Calculated properties

| crystal | symmetry | method | me* [mₑ] |
|---|---|---|---|
| KPbSbBr6 | P-31c | r²SCAN+rVV10 | 0.74 |
| InGdI6 | C2, no. 5 | r²SCAN+rVV10 | 1.50 |
| AgGeTaO5 | C2/c, no. 15 | r2SCAN meta-GGA | 0.68 |
| NpCaLi2Te4 | P2/m, no. 10 | r²SCAN+rVV10 | 2.80 |
| FeNi3Li3O8 | P-1, no. 2 | r²SCAN+U | 2.90 |
| CaAcPTe | R3m | r²SCAN+rVV10 | 0.39 |
| ReCs2Br2Cl4 | I4/mmm, no. 139 | r²SCAN+rVV10 | 5.40 |
| aluminum tantalate | Pbcn, no. 60 | r2SCAN meta-GGA | 1.10 |
| PtPdK2O4 | Amm2, no. 38 | r2SCAN meta-GGA | 26.00 |
| HfMnY2O6 | P21/c, no. 14 | r²SCAN+U | 3.90 |
| AgRb2Cl3 | Pnma, no. 62 | r²SCAN+rVV10 | 0.45 |
| TiFrPo2 | C2/c, no. 15 | r²SCAN+rVV10 | 1.60 |
| TlLi4F7 | F-43m, no. 216 | r2SCAN meta-GGA | 0.89 |
| NbPbF7 | P21/m, no. 11 | r2SCAN meta-GGA | 7.00 |
| C8H7ClO | P212121, no. 19 | r²SCAN+rVV10 | 3.20 |
| K2Mn(SeO4)2·2H2O | P-1, no. 2 | r²SCAN+U | 0.58 |